Simulation summary

* monoclinic Gd2MoO6: r2SCAN+rVV10 incompressibility 125 GPa
* Y3PtAl3Ge2 (P-62m): r²SCAN incompressibility 98 GPa
* MgNiSiO4 olivine: r2SCAN+U incompressibility 149 GPa
* Ga2AlN3 (Cmc21): r2SCAN+rVV10 incompressibility 205 GPa
* ScInS3 (Cmc21): r2SCAN+rVV10 incompressibility 40 GPa
* KGdSe4 (P4/nbm): r²SCAN incompressibility 37 GPa
* KNaTiO3 (C2/c): r2SCAN+rVV10 incompressibility 71 GPa
* Rb2HfSe3 (C2/c): r2SCAN+rVV10 incompressibility 24 GPa
* MoNi5 (C2/m): r²SCAN incompressibility 243 GPa
* NaTl(SO4)2 (C2/m): r2SCAN+rVV10 incompressibility 40 GPa
* BaGa2O4 (P63): r²SCAN incompressibility 80 GPa
* KGe3As3 (Pbam): r2SCAN+rVV10 incompressibility 28 GPa
* Li5Ni3Mn2O10 (P-1): r2SCAN+U incompressibility 134 GPa
* NdPt3Al2 (P6/mmm): r²SCAN incompressibility 165 GPa
* Cd(NO3)(OH)·H2O (Pbca): r2SCAN+rVV10 incompressibility 19 GPa
* LaCoN3 (C2/m): r²SCAN incompressibility 81 GPa